Task: estimate the ωB97M-V//ωB97X-D3(BJ) result for gaseous AlHEt2 (name: diethylhydridoaluminium) (remark: the ion is at best metastable).
Answer: Al 3p share of the extra electron's orbital in the relaxed anion 65 %, Al 3s share of the extra electron's orbital in the relaxed anion 12 %, H 1s share of the extra electron's orbital in the relaxed anion 7 %, C 2p share of the extra electron's orbital in the relaxed anion 4 %, share of the extra electron's orbital in the relaxed anion that lies outside the free atoms' occupied shells 10 % and root-mean-square radius of the extra electron's orbital in the relaxed anion 2.4 Å